DFT results

zinc-blende MgSe (space group F-43m), +2.4% biaxial strain in the (001) plane; WC; volume per atom 27.0 Å³ per atom
triclinic Sb4O7 (space group No. 2); DFT (PBEsol) (remark: without LO-TO splitting); highest-frequency Γ mode without LO–TO splitting 736 cm^-1
trigonal KAgSiF6 (space group No. 149), at the lattice parameters of RbAgSiF6; DFT (PBEsol); lowest Γ-point phonon frequency excluding acoustic modes (imaginary reported as negative) 30.83 cm^-1; mean high-frequency relative permittivity 1.944; mean long-wavelength refractive index 1.394; optical anisotropy Δn (ne − no) -0.060
B19 MoPt, -2.4% biaxial strain parallel to (010), zero out-of-plane strain; HSE06 hybrid DFT (remark: without LO-TO splitting); highest-frequency Γ mode without LO–TO splitting 262 cm^-1
Na3Ag2AuC6 (space group C2/m); DFT (PBEsol); vL (polycrystal) 4.177 km/s; transverse sound velocity vt of the polycrystalline aggregate 2.280 km/s; θD from elastic constants 288.6 K
LaZnAs (space group P63/mmc); PET-MAD-S 1.6 (machine-learned potential) (remark: without LO-TO splitting); highest-frequency Γ mode without LO–TO splitting 220 cm^-1
Mo4CuGa (space group I422), on the lattice of Ta4CuGa; DFT-LDA; N(E) within ~0.2 eV of EF 0.729 states/eV per atom
triclinic Sr4Zr3PbO12 (space group No. 2); rSCAN (remark: doubtful: it includes the strain energy of another functional's geometry); mixing energy relative to SrZrO3 and SrPbO3 in the Pnma structure 0.893 meV per atom
orthorhombic Mg2Be3S4Se (space group No. 44); MS1 (remark: doubtful: it includes the strain energy of another functional's geometry); formation energy from the elements -1.21 eV atom⁻¹
cubic PdAl2 (space group No. 225), (001) plane strained biaxially by +2.4%; LAK; N(E) within ~0.2 eV of EF 0.376 states/eV per atom; average Fermi velocity 10.84 10⁵ m/s; strain energy 8.234 meV per atom; average in-plane stress (tensile positive) 2.876 GPa
MgTiCuIn (space group P4mm); HSE06 hybrid DFT; volume per atom 17.7 Å³ per atom
tetragonal Pd4AgGaP (space group No. 123); PET-OMat-S (machine-learned potential); elastic constant C44 46.65 GPa; Poisson's ratio from the Hill-averaged bulk and shear moduli 0.345; vL (polycrystal) 4.654 km/s; transverse sound velocity vt of the polycrystalline aggregate 2.263 km/s; θD from elastic constants 303.4 K
tetragonal VIr2Rh (space group No. 123), (110) plane strained biaxially by -2%; r2SCAN meta-GGA; volume per atom 13.3 Å³ per atom
orthorhombic LaLuO3 (space group No. 62); HSE06 hybrid DFT; formation energy from the elements -3.61 eV atom⁻¹
monoclinic B3PAsSb (space group No. 8); r2SCAN meta-GGA; vL (polycrystal) 7.779 km/s; transverse sound velocity vt of the polycrystalline aggregate 5.024 km/s; θD from elastic constants 676.4 K
orthorhombic Sr2CuO3 (space group No. 71), +2.4% biaxial strain parallel to (001), zero out-of-plane strain; HSE12; N(E) within ~0.2 eV of EF 0.080 states/eV per atom; strain energy 11.10 meV per atom; average in-plane stress (tensile positive) 4.831 GPa